Computed values

1. ScNb<sub>4</sub>Cu intermetallic (P4/mmm), on the lattice of ScZr4Cu: vdW-DF2 density of states within about 0.2 eV of the Fermi energy 1.780 states/eV per atom